Simulation summary

| Crystal | Symmetry | Theory | Remark | Minimal lattice thermal conductivity (k_min) [W m⁻¹ K⁻¹] |
|---|---|---|---|---|
| V2WFe | P4/mmm | r²SCAN | metallic, and in good metals electrons carry most of the heat | 1.0 |